{"formula": "Cd2TeSe", "sg": "P-4m2", "case": "-3% biaxial strain in the (001) plane", "xc": "PBE", "energy relative to the unstrained cell [meV/atom]": 8.172, "mean in-plane stress, positive in tension [GPa]": -1.325}